First-principles data

1. 3C-silicon carbide, Pd atom occupying a Si lattice site (Pd_Si), charge +2, no free-carrier scattering, 1e20 defects/cm³: PBEsol (partly with r²SCAN force constants) + T-matrix and Boltzmann transport (remark: the same calculation in r2SCAN missed its lab check on dopants that give free carriers; the defect's scattering is probably a little low; may not be converged in the phonon mesh; from a small supercell, whose images affect the defect strongly) phonon thermal conductivity at 200 K 250 W/mK, phonon thermal conductivity at 400 K 150 W/mK, phonon thermal conductivity at 600 K 109 W/mK